Computed values

Calculations on cyclo-C(CH$_{2}$)CCHCHCH/Al$_{3}$Sc(111) (Al/Sc termination) with rev-vdW-DF2 yield a shortest interfacial C–Al bond, adsorbate C to surface Al of 1.98 angstrom, a shortest interfacial C–Sc bond, adsorbate C to surface Sc of 2.40 angstrom and a maximum C-C bond length within the adsorbate of 1.48 angstrom.